Task: estimate the r2SCAN+U result for TlCrO3 (space group P6322).
Answer: calculated minimum direct energy gap 0.79 eV

Task: estimate the hybrid DFT (HSE06) result for TcO3F (technetium trioxide fluoride) (space group P21/c).
Answer: calculated minimum direct energy gap 3.98 eV

Q: What does hybrid DFT (HSE06) give for BaSrH3Cl (space group P3m1)?
A: The calculated minimum direct energy gap is 3.25 eV.

Task: estimate the hybrid DFT (HSE06) result for double perovskite Ba2ScNbO6.
Answer: calculated minimum direct energy gap 4.23 eV

Task: estimate the r2SCAN+U result for K2MnO2 (space group I4/mmm).
Answer: calculated minimum direct energy gap 1.27 eV

Task: estimate the r2SCANh result for LiTlS2 (space group I-42d).
Answer: calculated minimum direct energy gap 2.18 eV, ρ 4.85 g/cc and decomposition energy ΔE_d (compound minus competing phases) -32 meV atom⁻¹

Q: What does hybrid DFT (HSE06) give for TaSCl3 (space group P2/c)?
A: The calculated minimum direct energy gap is 2.16 eV.

Task: estimate the r2SCAN0 result for CsLiSO4 (caesium lithium sulphate) (space group Pna21).
Answer: calculated minimum direct energy gap 8.42 eV, ρ 3.50 g/cc and decomposition energy ΔE_d (compound minus competing phases) -19 meV atom⁻¹